When Cd3Se3TeZn (Cm, No. 8) (under an applied pressure of 4.5 GPa) is calculated with DFT-PBEsol, the average volume per atom is 26.0 Å³ per atom.
We ran DFT-PBEsol on ordered Mg0.375Zn0.625S (P3m1, No. 156) and found that its average volume per atom is 20.4 Å³ per atom.